First-principles data

the aqueous conversion of [Co(NCS)(H2O)5]⁺ (octahedral, quartet, ligand bound by 1 N) to [Co(NCS)(H2O)4]⁺ (trigonal bipyramidal, quartet, ligand bound by 1 N) (balanced by liquid water; ligand, in any protonation state: thiocyanate) was studied in ωB97M-V/SMD//B3LYP-D4 with no outer waters (remark: not checked against measurements), where its standard Gibbs free energy change at 25 °C equals 17.5 kJ/mol.
Within LAK on r2SCAN geometries, an O atom (bonded to 3 In and 1 Ga; 3.22 Å from the defect) at an O vacancy (charge +2; the missing O was bonded to 1 In and 2 Ga; nearest metals Ga at 2.1 Å, In at 2.4 Å, Ga at 2.6 Å, In at 3.3 Å and In at 3.3 Å) in In-Ga-O in the amorphous phase (In:Ga at. ratio 2:1) (remark: such values missed their lab check; a learned potential made the glass) is found to have a nuclear quadrupole coupling constant C_Q of ¹⁷O of -2.00 MHz.
interstitial H in the Si₃N₄/Si(001) interface region (2.1 Å into Si from interface 1, 1 Si bonds at q = +1, 1 Si bonds at q = -1) was studied in HSE06 (remark: one site in one model; one charge is only metastable; this method missed its lab check), where its charge transition level above the Si VBM for -1 → 0, at the fixed geometry of the initial charge state equals 1.10 eV, its ionic relaxation energy in charge state 0 after a vertical transition from charge state -1 equals 0.21 eV and its configuration coordinate displacement ΔQ for the 0/-1 transition equals 2.0 amu^½ Å.
Within r2SCAN+rVV10, the etch step *NbBr2 + *Br → NbBr3(g) (the Nb is an adatom, and takes Br from the terrace) on Nb(110) with 3.3×10¹⁴ Br/cm² on its terrace (simulation cell with a 1.23 nm² cross-section parallel to the surface) is found to have a Nb-Br separation at the saddle point (bond formed in the reaction) of 3.62 angstrom, a Nb-Br distance at the transition state, a bond that the reaction breaks, shorter of two of 2.64 angstrom, a Nb-Br interatomic distance at the saddle point, longer of two bonds the reaction breaks of 3.82 angstrom and a lower bound on the imaginary frequency of the first-order saddle point of 55 cm⁻¹.
Within RPBE//rev-vdW-DF2, cyclo[CCH₂CH₂CHCHCH₂CHCH]_ad + O_ad → cyclo[CCCH₂CH₂CHCHCH₂CH]_ad + OH_ad on the (211) surface of Rh (remark: not checked against measurements) is found to have a ΔE_r (each adsorbed species calculated separately) of -0.08 eV.
Within PBEsol, adsorbed atomic S on the (111) surface of Ni (space group Fm-3m) (unreconstructed, with the B step (close-packed, with a triangular microfacet), on the vicinal (332) surface with terraces 11.3 Å wide, one S per 7.3 Å of step, with S at the step, in an hcp hollow, bonded to 1 Ni of the step's edge and 2 Ni of the terrace) (remark: not checked against measurements; on a coarse k-mesh; may be a saddle) is found to have a relative energy (lowest-energy step site set to zero) of 0.49 eV.
the gas-phase dissociation TaCl4(NHMe)⁺ → TaCl3(NHMe)⁺ + Cl was studied in ωB97M-V//ωB97X-D3(BJ) (remark: not checked against measurements), where its ΔE of dissociation at 0 K equals 1.52 eV.
Within DD-PBE0 on HSE06 geometries, Mn on Si's site in diamond cubic Si (space group Fd-3m) (charge 0, spin 3/2, about C3v symmetry, nucleus: Si with 4 Si at 2.33 to 2.36 Å, 3.96 Å from the atom with the most spin, mean of 3 alike) (remark: may be spin-contaminated) is found to have an atomic spin population (Voronoi partitioning) of 0.014 electrons.